Compound  Space group  System  Method  Result
tetragonal SrAg2GaSi  I4mm  -  r2SCAN+D3(BJ)-ATM  formation energy from the elements -0.33 eV atom⁻¹
rhombohedral barium hexafluoronickelate(IV)  R-3m  +1% uniaxial strain parallel to [1-100]  optB88-vdW  atomic volume 13.7 Å³/atom
tetragonal InCuHgSiS4  I-4  -  HSE06  calculated band gap 0.00 eV
tetragonal V2AgCu  P4mm  -  PBEsol  density of states within about 0.2 eV of the Fermi energy 1.059 states/eV per atom; average Fermi velocity 2.668 10⁵ m/s; direction-averaged Drude plasma frequency 4.436 eV; unscreened plasma energy in the basal plane 4.717 eV; Drude plasma energy ħω_p along the c axis 3.814 eV; ρ × λ (directional average) 8.077 10⁻¹⁶ Ω m²